DFT results

Task: estimate the DFT-PBEsol result for the band of the antisymmetric C-H stretch of CH3 bonded to Si (6 modes per cell) at the reacting site after the step O-H* + SiMe3(OEt) → O-SiMe3* + EtOH on amorphous SiO2 with a surface OH density of 4.1 nm⁻² (supercell cross-section 1.5 nm²) (remark: such values missed their lab check in r2SCAN+rVV10; one small patch, and a learned potential made the glass; the product may have lower forms).
Answer: intensity-weighted average harmonic wavenumber 3041 cm-1

Q: What does B2GP-PLYP-D3(BJ)//ωB97X-D3(BJ) give for the gas-phase dissociation RuHCl2 → RuHCl + Cl (remark: not checked against measurements; a ground state's spin is unsure)?
A: The BDE(0 K) is 3.84 eV.

Task: estimate the DFT-HSE06 result for Si-doped monoclinic HfO2 (P21/c) with 18.8% of cation sites substituted (fully relaxed, single Hf26Si6O64 SQS) (remark: the monoclinic phase is strongly distorted).
Answer: ⟨ε^S⟩, static relative permittivity 18.6, lowest principal static dielectric constant at constant strain 15.8, intermediate principal component of the static permittivity tensor (clamped) 18.6 and maximum principal value of the clamped static dielectric tensor (constant strain) 21.3

Q: What does a collision-limit estimate on PBE0-D3(BJ) with Lindemann falloff give for the gas-phase reaction HI → H + I (remark: not checked against measurements)?
A: The log₁₀ k_ub (s⁻¹), upper bound at T = 300 °C and p(N2) = 100 Pa is -18.9.

Q: What does r2SCAN+rVV10 give for one CO2 molecule in PSG with a 1:8 P:Si atomic ratio (modeled as Si32P4O74) (lowest-energy interstitial site of one cell, centre 2.7 Å from the nearest pristine host atom, shortest contact with the host C···O 2.86 Å, static configuration) (remark: the glass is a bond-switching model; bonds of the glass change)?
A: The net Bader charge on the molecule is -0.02 e, the bond length (maximum over the molecule's bonds) is 1.169 angstrom, the largest single-atom displacement of the glass network is 1.91 angstrom and the glass-network distortion energy ΔE_dist is 0.03 eV.

Q: What does HSE06 ΔSCF on r2SCAN geometries give for Sb on B's site in cubic BAs [F-43m] (charge +2, atom: B with 4 As at 2.05 to 2.08 Å, 3.5 Å from the defect) (remark: such values missed their lab check, which had only other elements)?
A: The B 1s BE shift vs. pristine crystal is 0.89 eV.

Q: What does DFT-r2SCAN give for interstitial Ti in zinc-blende ZnSe [F-43m] (remark: the spin is unsure; a lower state may be missing)?
A: The number of unpaired electrons (q = +4) is 0.0, the number of unpaired electrons (q = +3) is 1, the number of unpaired electrons (q = +2) is 2, the number of unpaired electrons (q = +1) is 3, the m_loc(Ti), q = +3, PAW-sphere projection is 0.88 Bohr magnetons and the m_loc(Ti), q = +2, PAW-sphere projection is 1.54 Bohr magnetons.

Task: estimate the DD-r2SCAN result for nitrogen substituting for oxygen in tetragonal HfO4Si [#141] (lowest-energy structure taken separately for each charge) (remark: not checked against measurements).
Answer: relaxation volume in charge state -1 with the Fermi level at the valence band maximum 3.2 Å^3, relaxation volume at charge -1, Fermi level at the bottom of the conduction band -0.7 Å^3, dΔE_f/dε for (001) in-plane biaxial strain (positive in tension), q = -1, ε_F = 0 at the VBM -48 meV/%, strain derivative of the defect formation energy for uniaxial stress along [100] (tensile strain positive), charge state -1, E_F at the VBM, minimum over defect orientations -24 meV/% and max ∂E_form/∂ε for [100] uniaxial stress, tension positive, maximum taken over orientations, charge state q = -1, ε_F = VBM -21 meV/%

Task: estimate the LAK on r2SCAN geometries result for a Zn atom (bonded to 4 O at 1.93 to 2.11 Å) in amorphous InGaZnO4 generated with a cooling rate of 3 K/ps (no defects, quench #1) (remark: such values missed their lab check; a learned potential made the glass).
Answer: ⁶⁷Zn C_Q 31.6 MHz

Q: What does RPBE give for sigma-5 (210)[001] symmetric tilt grain boundary in fcc Ir with H impurity (1 solute atom per 0.83 nm²) (remark: only its sign in r2SCAN was checked against measurements; the fracture surfaces are metastable)?
A: The Rice-Wang strengthening energy per solute atom (positive = strengthening, negative = embrittling), solute in its most stable site on either fracture surface is -0.85 eV.

Q: What does RPBE//rev-vdW-DF2 give for HCl on the Si-terminated (110) surface of Mo3Si (remark: the same calculation in rev-vdW-DF2 missed its lab check)?
A: The adsorption energy, with more negative values meaning stronger binding is 0.12 eV.

Q: What does RPBE//rev-vdW-DF2 give for Mo(CH2CHCHCH2)2* + O* -> Mo(CH2CHCHCH2)* + CH2CHCH(CH2)O* on Mo (110) (remark: a lower path, on which other bonds change too, may exist; the barrier may be too low, as DFT didn't follow the whole path; the barrier may be far too high, as the path may not begin at the reactant's lowest pose)?
A: The E_TS − E_IS, with the reactants adsorbed separately as the initial state is 2.69 eV.

Q: What does r2SCAN molecular dynamics give for the recoil ejection of Si(OH) from the surface of Si(100)-(2×1), with one OH and one H on each dimer, and every OH on the same side of the row (T = 0 K, supercell area 1.18 nm², one trajectory following a 8.674 eV outward normal recoil of the whole Si(OH) species, with its Si atom 2.04 Å deeper than the topmost atom and 3 Si–Si bonds to the surface)?
A: The restoring force on Si(OH) at 8.67 fs is 3.49 eV/Å, the restoring force on Si(OH) at 19.17 fs is 4.59 eV/Å, the restoring force on Si(OH) at 29.67 fs is 2.98 eV/Å, the restoring force on Si(OH) at 43.17 fs is 1.48 eV/Å, the restoring force on Si(OH) at 59.67 fs is 1.04 eV/Å and the restoring force on Si(OH) at 79.17 fs is 0.99 eV/Å.

Q: What does DD-PBE0 on HSE06 geometries give for silicon substituting for hafnium paired with an oxygen vacancy in monoclinic HfO2 (charge -1, spin 1/2, on the O site with 3 Hf at a mean 2.08 Å, about C1 symmetry, nucleus: Hf with 6 O at 2.02 to 2.27 Å and 1 Si at 2.75 Å, 2.75 Å from the atom with the most spin)?
A: The integrated spin magnetization in the atom's Voronoi volume is 0.142 electrons.

Task: estimate the LC-ωPBE-D3(BJ)/SMD//B3LYP-D4 result for the aqueous cleavage of the In-N bond of In(OH)F(H2O)-NHIn(OH)2(H2O) (a cluster model of InN) by HF2⁻ (3 further explicit waters, etchant at 1 mol/L, an alternative to the lowest path found, a path on which the metal first binds the new group) (remark: this method missed its lab check; the metal has fewer neighbors than in many solids, so may react far more easily than its film; the metal may hold too few waters; ωB97M-V's barriers on metals are below measured ones; forms with a further bridge, which can be much lower, were left out).
Answer: largest free energy barrier at 25 °C measured from the reactants or any preceding minimum 78.8 kJ mol⁻¹

Task: estimate the PBE0-D3(BJ)//ωB97X-D3(BJ) result for the gas-phase ion-pair formation e⁻ + Mo(CO)3(CNMe) → Mo(CO)3⁺ + CNMe⁻ (as loosely held pieces) + e⁻ (CNMe: methyl isocyanide) (remark: not checked against measurements).
Answer: thermochemical threshold at 0 K 10.25 eV